DFT results

formula & space group & experiment & theory & heat of formation [eV per atom] \\
\hline
Li$_2$UO$_4$ & R$\bar{3}$m, no. 166 & Li2UO4 (Pnma): formation enthalpy -1968.2 kJ/mol, or -2.9141 eV/atom (298.15 K) & r2SCAN+U & -2.7 \\
CsRuHgAs & Pmmn, no. 59 & - & r²SCAN & -0.4 \\
RbTlH$_2$S$_2$ & I4/m, no. 87 & - & HSE & -0.5 \\
CaGa2AsH2 & P1 & - & r²SCAN & -0.5 \\
ScAuGe & P-6m2 & - & BEEF-vdW & -0.6 \\
CrSeBr & Pmmn, no. 59 & - & r2SCAN+rVV10 & -0.9 \\
BaAc$_3$Au$_4$ & Pm, no. 6 & - & r2SCAN+rVV10 & -0.8 \\
K$_2$GeAs$_2$ & P$\bar{4}$m2, no. 115 & - & r2SCAN+rVV10 & -0.3 \\
Rb2Pb2Si4O11 & C2 & - & r²SCAN & -2.5 \\
Ba$_2$Ca$_2$TlAs & P4mm, no. 99 & - & r²SCAN & -0.8 \\
Ba$_2$AsCl & P3m1, no. 156 & - & r2SCAN+rVV10 & -2.0 \\
Ac$_3$As & P$\bar{6}$m2, no. 187 & - & r²SCAN & -0.7 \\